Simulation summary

AlMe2(OiPr) adsorbed on a free monolayer of WSe2, coverage 0.66 per nm², intact | r2SCAN+rVV10 | shortest Al_ads–Se_surf bond distance: 2.98 Å